## InSe/InSe bilayer at 0° twist with its top layer translated halfway from AbbA BccB to AbbA CaaC registry, compressive normal stress of 0.5 GPa across the layers, letters run bottom to top, capital letters denote anions
rev-vdW-DF2 results
remark: not checked against measurements; sensitive to the choice of valence shells
energy (enthalpy) relative to AbbA BccB stacking: 25.92 meV per unit cell
distance from the top atomic plane of the lower layer to the bottom atomic plane of the upper layer: 3.052 Å